HSE06 gives the Ag_Ge defect in rutile GeO2 (charge 0, spin 1/2, about D2h symmetry, nucleus: O with 2 Ge at 1.82 Å and 1 Ag at 2.05 Å, 2.05 Å from the atom with the most spin, mean of 2 alike) a smallest-magnitude principal value of the ¹⁷O hyperfine tensor of -84.5 MHz, an intermediate-magnitude principal value of the ¹⁷O hyperfine tensor of -85.3 MHz, a ¹⁷O principal hyperfine coupling constant (largest in magnitude) of -175 MHz and a core-polarisation term of the isotropic ¹⁷O HFCC of 23.9 MHz. HSE06 gives the H_i-Sc_Zr associate in monoclinic ZrO2 in P21/c, #14 (charge +1, spin 1/2, about C1 symmetry, nucleus: O with 3 Zr at 2.02 to 2.24 Å, 2.77 Å from the atom with the most spin) (remark: a lower, rearranged state exists) a smallest-magnitude principal value of the ¹⁷O hyperfine tensor of 0.11 MHz, an intermediate-magnitude principal value of the ¹⁷O hyperfine tensor of -0.29 MHz, a ¹⁷O principal hyperfine coupling constant (largest in magnitude) of -25.0 MHz and a core-polarisation term of the isotropic ¹⁷O HFCC of 6.99 MHz. HSE06 predicts that Cl on O's site next to Si on Al's site in α-Al2O3 in R-3c (charge -1, spin 1/2, about C1 symmetry, nucleus: O with 1 Si at 1.87 Å and 3 Al at 1.88 to 1.95 Å, 1.87 Å from the atom with the most spin) has a smallest-magnitude principal value of the ¹⁷O hyperfine tensor of -17.6 MHz, an intermediate-magnitude principal value of the ¹⁷O hyperfine tensor of -18.1 MHz, a ¹⁷O principal hyperfine coupling constant (largest in magnitude) of -36.8 MHz and a core-polarisation term of the isotropic ¹⁷O HFCC of 4.30 MHz. HSE06 gives the Sn_Hf-Sc_Hf associate in baddeleyite-type HfO2 (charge 0, spin 1/2, about C1 symmetry, nucleus: O with 2 Hf at 2.14 to 2.23 Å and 1 Sc at 2.19 Å, with the most spin) a smallest-magnitude principal value of the ¹⁷O hyperfine tensor of 77.2 MHz, an intermediate-magnitude principal value of the ¹⁷O hyperfine tensor of 77.8 MHz, a ¹⁷O principal hyperfine coupling constant (largest in magnitude) of -289 MHz and a core-polarisation term of the isotropic ¹⁷O HFCC of 104 MHz. HSE06 predicts that the Va_Mg-Sc_Mg associate in periclase (MgO) (charge 0, spin 1/2, about Cs symmetry, nucleus: O with 6 Mg at 2.08 to 2.15 Å, 2.94 Å from the atom with the most spin) (remark: HSE06, which gave the structure, may spread the hole too far) has a smallest-magnitude principal value of the ¹⁷O hyperfine tensor of 2.62 MHz, an intermediate-magnitude principal value of the ¹⁷O hyperfine tensor of 2.64 MHz, a ¹⁷O principal hyperfine coupling constant (largest in magnitude) of -10.4 MHz and a core-polarisation term of the isotropic ¹⁷O HFCC of 3.45 MHz. HSE06 gives the Co_Hf defect in HfZrO4 in Pc, #7 (polar orthorhombic phase, Hf and Zr in alternate (001) planes, charge -1, spin 2, about C1 symmetry, nucleus: O with 1 Co at 1.86 Å, 1 Hf at 2.19 Å and 1 Zr at 2.23 Å, 1.86 Å from the atom with the most spin) a smallest-magnitude principal value of the ¹⁷O hyperfine tensor of -11.8 MHz, an intermediate-magnitude principal value of the ¹⁷O hyperfine tensor of -18.4 MHz, a ¹⁷O principal hyperfine coupling constant (largest in magnitude) of -23.5 MHz and a core-polarisation term of the isotropic ¹⁷O HFCC of 9.36 MHz.